DFT results

With LC-ωPBE-D3(BJ)/SMD//B3LYP-D4, we obtain for the scission of the silicon–oxygen bond in SiF3-OGe(OH)3 (a molecular model for the oxide of SiGe) by H3PO4 in water (3 further explicit waters, etchant at 1 mol/L, an alternative to the lowest path found, associative path) (remark: this method missed its lab check) a Gibbs free energy of activation ΔG‡ at 25 °C for the greatest climb from the reactants or any previously reached minimum of 54.6 kJ mol⁻¹.